Simulation summary

According to MACE-MPA-0 (machine-learned potential), BaSrMnO4 in I4mm has a Voigt–Reuss–Hill shear modulus of 54.95 GPa, a VRH-averaged elastic modulus E of 137.1 GPa, a Poisson's ratio νH in the Hill approximation of 0.248, an aggregate compressional wave velocity VP of 5.418 km/s, a transverse wave speed cT in a polycrystalline solid of 3.138 km/s and a θD^el of 424.1 K.

At the EAM (force field) level, Co5Pt4Ni in Pmmm shows a Voigt–Reuss–Hill shear modulus of 59.85 GPa, a VRH-averaged elastic modulus E of 164.1 GPa, a Poisson's ratio νH in the Hill approximation of 0.371, an aggregate compressional wave velocity VP of 4.396 km/s, a transverse wave speed cT in a polycrystalline solid of 1.991 km/s and a θD^el of 288.2 K.

According to PET-MAD-S 1.6 (machine-learned potential), ZnInAsS in R3m has a Voigt–Reuss–Hill shear modulus of 26.67 GPa, a VRH-averaged elastic modulus E of 69.61 GPa, an elastic modulus C11 of 97.15 GPa, an elastic modulus C12 of 42.01 GPa, an elastic modulus C13 of 36.04 GPa and an elastic modulus C33 of 113.8 GPa.

At the MACE-MPA-0 (machine-learned potential) level, Rb2IrBr5 in P4/mmm shows a Voigt–Reuss–Hill shear modulus of 4.92 GPa, a VRH-averaged elastic modulus E of 12.44 GPa, an elastic modulus C11 of 16.37 GPa, an elastic modulus C12 of 0.35 GPa, an elastic modulus C13 of 3.69 GPa and an elastic modulus C33 of 40.46 GPa.

According to PET-OMAD-S (machine-learned potential), simple cubic bismuth has a Voigt–Reuss–Hill shear modulus of 20.62 GPa, a VRH-averaged elastic modulus E of 53.88 GPa, an elastic modulus C11 of 124.5 GPa, an elastic modulus C12 of 7.36 GPa, an elastic modulus C44 of 8.40 GPa and a Poisson's ratio νH in the Hill approximation of 0.306. Measurements on Bi (R-3m) find a shear modulus of 12 GPa (cast), a Young's modulus of 31.7 GPa (in tension) and a Poisson's ratio of 0.33 (293 K, isotropic solid).

At the EAM (force field) level, PtPd2Al in Fmmm (remark: doubtful) shows a Voigt–Reuss–Hill shear modulus of 54.36 GPa, a VRH-averaged elastic modulus E of 149.6 GPa, a Poisson's ratio νH in the Hill approximation of 0.376, an aggregate compressional wave velocity VP of 4.755 km/s, a transverse wave speed cT in a polycrystalline solid of 2.118 km/s and a θD^el of 289.1 K.

At the EAM (force field) level, PtPdCo3 in Imm2 shows a Voigt–Reuss–Hill shear modulus of 56.76 GPa, a VRH-averaged elastic modulus E of 155.9 GPa, a Poisson's ratio νH in the Hill approximation of 0.374, an aggregate compressional wave velocity VP of 4.736 km/s, a transverse wave speed cT in a polycrystalline solid of 2.127 km/s and a θD^el of 306.4 K.

According to MACE-MPA-0 (machine-learned potential), CdSbSe2Cl in C2/m (on the lattice of CdSbS2Cl) has a Voigt–Reuss–Hill shear modulus of 16.05 GPa, a VRH-averaged elastic modulus E of 42.58 GPa, a Poisson's ratio νH in the Hill approximation of 0.326, an aggregate compressional wave velocity VP of 3.336 km/s, a transverse wave speed cT in a polycrystalline solid of 1.694 km/s and a θD^el of 192.3 K.

At the PET-OMat-S (machine-learned potential) level, YbPt3B2 in P6/mmm shows a Voigt–Reuss–Hill shear modulus of 82.84 GPa, a VRH-averaged elastic modulus E of 219.7 GPa, an elastic modulus C11 of 364.7 GPa, an elastic modulus C12 of 147.9 GPa, an elastic modulus C13 of 125.4 GPa and an elastic modulus C33 of 365.6 GPa.

At the PET-OMat-S (machine-learned potential) level, Mo3Cr3Ge2 in R32 shows a Voigt–Reuss–Hill shear modulus of 105.0 GPa, a VRH-averaged elastic modulus E of 274.3 GPa, an elastic modulus C11 of 369.5 GPa, an elastic modulus C12 of 168.8 GPa, an elastic modulus C13 of 169.3 GPa and an elastic modulus C33 of 378.4 GPa.

At the SG4 level, Ba2AlSnP in P21/m (remark: doubtful: differences from other cells or methods may come from unequal k-meshes, smearings or other settings) shows a Voigt–Reuss–Hill shear modulus of 14.34 GPa and a VRH-averaged elastic modulus E of 35.57 GPa.

According to r2SCAN, BaS (barium sulfide) in P63/mmc has a Voigt–Reuss–Hill shear modulus of 22.74 GPa, a VRH-averaged elastic modulus E of 58.02 GPa, an elastic modulus C11 of 66.55 GPa, an elastic modulus C12 of 32.41 GPa and an elastic modulus C13 of 23.06 GPa.

At the PET-OMat-S (machine-learned potential) level, BaAuP in I-4m2 shows a Voigt–Reuss–Hill shear modulus of 25.19 GPa, a VRH-averaged elastic modulus E of 64.96 GPa, an elastic modulus C11 of 80.54 GPa, an elastic modulus C12 of 40.76 GPa, an elastic modulus C13 of 27.70 GPa and an elastic modulus C33 of 110.5 GPa.

At the SevenNet-0 (machine-learned potential) level, Zr3NbSb2As2 in P-6m2 shows a Voigt–Reuss–Hill shear modulus of 21.71 GPa, a VRH-averaged elastic modulus E of 60.57 GPa, an elastic modulus C11 of 102.3 GPa, an elastic modulus C12 of 82.86 GPa, an elastic modulus C13 of 97.38 GPa and an elastic modulus C33 of 136.9 GPa.

At the PBEsol level, BAl2Sb2As in P3m1 shows a Voigt–Reuss–Hill shear modulus of 23.50 GPa, a VRH-averaged elastic modulus E of 62.42 GPa, an elastic modulus C11 of 77.25 GPa, an elastic modulus C12 of 46.68 GPa, an elastic modulus C13 of 38.90 GPa and an elastic modulus C33 of 161.1 GPa.

According to PET-MAD-S 1.6 (machine-learned potential), LaHgPb in P63mc (remark: doubtful: it relaxed to a cell whose proportions differ from the given one's by over 8%) has a Voigt–Reuss–Hill shear modulus of 18.21 GPa, a VRH-averaged elastic modulus E of 48.78 GPa, an elastic modulus C11 of 83.50 GPa, an elastic modulus C12 of 48.91 GPa, an elastic modulus C13 of 42.26 GPa and an elastic modulus C33 of 49.13 GPa.

According to PET-OMat-S (machine-learned potential), Rh3Te2 in R32 has a Voigt–Reuss–Hill shear modulus of 27.70 GPa, a VRH-averaged elastic modulus E of 76.40 GPa, an elastic modulus C11 of 167.8 GPa, an elastic modulus C12 of 122.9 GPa, an elastic modulus C13 of 65.15 GPa and an elastic modulus C33 of 134.9 GPa.

At the MACE-MPA-0 (machine-learned potential) level, GdInS2 in R-3m shows a Voigt–Reuss–Hill shear modulus of 19.45 GPa, a VRH-averaged elastic modulus E of 48.80 GPa, an elastic modulus C11 of 71.80 GPa, an elastic modulus C12 of 16.26 GPa, an elastic modulus C13 of 16.05 GPa and an elastic modulus C33 of 58.85 GPa.

According to MACE-MPA-0+D3(BJ) (machine-learned potential), YSeCl in Pmmn has a Voigt–Reuss–Hill shear modulus of 13.54 GPa, a VRH-averaged elastic modulus E of 34.77 GPa and a Poisson's ratio νH in the Hill approximation of 0.284.

According to PET-OMat-S (machine-learned potential), Rh8Cu in I4/mmm has a Voigt–Reuss–Hill shear modulus of 116.4 GPa, a VRH-averaged elastic modulus E of 298.1 GPa, an elastic modulus C11 of 395.5 GPa, an elastic modulus C12 of 115.0 GPa, an elastic modulus C13 of 166.3 GPa and an elastic modulus C33 of 346.1 GPa.

At the PBEsol level, Hg3Zn3Se5Te in P3m1 shows a Voigt–Reuss–Hill shear modulus of 17.91 GPa, a VRH-averaged elastic modulus E of 48.35 GPa, an elastic modulus C11 of 75.12 GPa, an elastic modulus C12 of 43.07 GPa, an elastic modulus C13 of 36.97 GPa and an elastic modulus C33 of 100.1 GPa.

At the PET-OMAD-S (machine-learned potential) level, Sr3Ag2Zn2Sb4 in P-3m1 shows a Voigt–Reuss–Hill shear modulus of 24.52 GPa, a VRH-averaged elastic modulus E of 62.50 GPa, an elastic modulus C11 of 101.8 GPa, an elastic modulus C12 of 36.26 GPa, an elastic modulus C13 of 26.98 GPa and an elastic modulus C33 of 54.72 GPa.

According to SevenNet-l3i5 (machine-learned potential), La3Mg4Tb in P4/mmm has a Voigt–Reuss–Hill shear modulus of 10.06 GPa, a VRH-averaged elastic modulus E of 27.68 GPa, an elastic modulus C11 of 40.80 GPa, an elastic modulus C12 of 35.31 GPa, an elastic modulus C13 of 35.02 GPa and an elastic modulus C33 of 42.54 GPa.

According to MACE-MPA-0 (machine-learned potential), TlPrCdSe3 in Cmcm has a Voigt–Reuss–Hill shear modulus of 6.86 GPa, a VRH-averaged elastic modulus E of 18.60 GPa, a Poisson's ratio νH in the Hill approximation of 0.355, an aggregate compressional wave velocity VP of 2.228 km/s, a transverse wave speed cT in a polycrystalline solid of 1.056 km/s and a θD^el of 112.3 K.

At the PET-MAD-S 1.6 (machine-learned potential) level, In4AlP2Sb3 in Imm2 shows a Voigt–Reuss–Hill shear modulus of 25.66 GPa, a VRH-averaged elastic modulus E of 66.22 GPa, a Poisson's ratio νH in the Hill approximation of 0.290, a Vickers hardness HV from an empirical formula of 3.875 GPa, an aggregate compressional wave velocity VP of 4.130 km/s and a transverse wave speed cT in a polycrystalline solid of 2.245 km/s.

According to MACE-MPA-0 (machine-learned potential), NaAgGa2Se4 in I-42m has a Voigt–Reuss–Hill shear modulus of 12.09 GPa, a VRH-averaged elastic modulus E of 32.90 GPa, an elastic modulus C11 of 47.35 GPa, an elastic modulus C12 of 34.44 GPa, an elastic modulus C13 of 31.86 GPa and an elastic modulus C33 of 66.44 GPa.

According to SevenNet-0 (machine-learned potential), Hf2RuPt in Pmmm (remark: doubtful: it relaxed to a cell whose proportions differ from the given one's by over 8%) has a Voigt–Reuss–Hill shear modulus of 14.05 GPa, a VRH-averaged elastic modulus E of 41.15 GPa, a largest normal-mode wavenumber at the simulation cell's Brillouin-zone center of 131.2 cm-1, a Poisson's ratio νH in the Hill approximation of 0.465, an aggregate compressional wave velocity VP of 3.710 km/s and a transverse wave speed cT in a polycrystalline solid of 0.955 km/s.

At the PET-MAD-S 1.6 (machine-learned potential) level, TaRh2Al in P4/mmm shows a Voigt–Reuss–Hill shear modulus of 90.89 GPa, a VRH-averaged elastic modulus E of 237.3 GPa, an elastic modulus C11 of 341.3 GPa, an elastic modulus C12 of 104.4 GPa, an elastic modulus C13 of 153.5 GPa and an elastic modulus C33 of 328.9 GPa.

According to MACE-MPA-0 (machine-learned potential), MnFe2Pt9 in P4/mmm (remark: not the ground state) has a Voigt–Reuss–Hill shear modulus of 93.93 GPa, a VRH-averaged elastic modulus E of 249.3 GPa, an elastic modulus C11 of 335.1 GPa, an elastic modulus C12 of 193.5 GPa, an elastic modulus C13 of 193.6 GPa and an elastic modulus C33 of 331.6 GPa.

According to PET-MAD-S 1.6 (machine-learned potential), MgZn4S3Se2 in I-4m2 (keeping the CdZn4S3Se2 lattice) has a Voigt–Reuss–Hill shear modulus of 28.24 GPa, a VRH-averaged elastic modulus E of 73.29 GPa, an elastic modulus C11 of 107.4 GPa, an elastic modulus C12 of 24.48 GPa, an elastic modulus C13 of 48.20 GPa and an elastic modulus C33 of 86.57 GPa.

According to PET-OMat-S (machine-learned potential), Nb3CrAl2C2 in P3m1 has a Voigt–Reuss–Hill shear modulus of 104.3 GPa, a VRH-averaged elastic modulus E of 257.0 GPa, an elastic modulus C11 of 289.1 GPa, an elastic modulus C12 of 82.52 GPa, an elastic modulus C13 of 109.7 GPa and an elastic modulus C33 of 254.6 GPa.

At the PET-OMAD-S (machine-learned potential) level, LiGa2PSe2 in I-4m2 shows a Voigt–Reuss–Hill shear modulus of 21.10 GPa, a VRH-averaged elastic modulus E of 55.20 GPa, an elastic modulus C11 of 102.3 GPa, an elastic modulus C12 of 16.88 GPa, an elastic modulus C13 of 33.10 GPa and an elastic modulus C33 of 64.81 GPa.